Crystal; Space group; Functional; Resistivity times mean free path along worst axis [×10⁻¹⁶ Ω m²]; Spin polarisation of current [%]
hexagonal Nd2Tl; P6_3/mmc, No. 194; r2SCAN meta-GGA; 25.8; 32